Crystal  Symmetry  Theory  Remark  Result
Dy2TeS2  Pnma  DFT-HSE06  4f levels left out  calculated smallest direct gap 1.10 eV; calculated Eg (with SOC) 0.91 eV
ScInO₃  P6₃cm, hexagonal  DFT-HSE06  -  calculated smallest direct gap 3.71 eV; mass density 5.49 g/cm^3; energy relative to the most stable decomposition products 122 meV per atom
SrAgO2  C2/m  DFT-HSE06  -  calculated smallest direct gap 2.01 eV; calculated Eg (with SOC) 1.90 eV; mass density 6.10 g/cm^3; energy relative to the most stable decomposition products 23 meV per atom
As4Se3  Pnma  DFT-HSE06  -  calculated smallest direct gap 2.11 eV
BeAl₂S₄  I4̄2m, tetragonal  DFT-HSE06  -  calculated smallest direct gap 3.97 eV
OsAsP  P2/m, monoclinic  DFT-HSE06  -  calculated smallest direct gap 1.61 eV; calculated Eg (with SOC) 1.23 eV
BaPt₄As₆  C2/c, monoclinic  DFT-r2SCAN  -  calculated smallest direct gap 0.46 eV
HfTiO₄  P2/c, monoclinic  r2SCAN+U  -  calculated smallest direct gap 3.96 eV
Ga₂SeS  P3̄m1, trigonal  DFT-HSE06  -  calculated smallest direct gap 2.27 eV
SrAu2O4  I41/a  r2SCAN+U  -  calculated smallest direct gap 1.98 eV
AgMgGaTe₃  C222₁, orthorhombic  DFT-HSE06  -  calculated smallest direct gap 1.78 eV
Zn₂Si₂AsP₃  C2, monoclinic  DFT-HSE06  -  calculated smallest direct gap 1.88 eV
Zr₃WN₆  Cmc2₁, orthorhombic  DFT-HSE06  -  calculated smallest direct gap 2.94 eV
Ti₃GeO₈  C222, orthorhombic  DFT-HSE06  -  calculated smallest direct gap 4.07 eV; calculated Eg (with SOC) 4.05 eV; mass density 4.29 g/cm^3; energy relative to the most stable decomposition products 27 meV per atom
Li₂MgO₂  P3̄m1, trigonal  DFT-r2SCAN  -  calculated smallest direct gap 5.90 eV
Zn2ScSbO6  R3  DFT-HSE06  -  calculated smallest direct gap 4.57 eV; mass density 5.90 g/cm^3; energy relative to the most stable decomposition products 15 meV per atom